DFT results

Within PBEsol, MoAu8 [I4/mmm] is found to have a bulk modulus B0 of 174 GPa.